Computed values

Crystal, Symmetry, Case, Theory, Ionization energy [eV]
Na₃Ba₃As₂Bi, -, "(10-10) film, around 7 Å in thickness, indices relative to the ordered structure's axes, outermost Ba exchanged for Sr", hybrid DFT (HSE06), 2.78
MgCu2SnSe4, Pmn21, "(110) surface, 10.6 Å film", r²SCAN+rVV10, 4.98
(010) CsBC₂F₈ surface, P2₁/m, film 3.8 angstroms in thickness, DFT (PBEsol), 6.97
(100) InAl₂AsSb₂ surface, Imm2, film 10.8 angstroms in thickness, hybrid DFT (HSE06), 5.41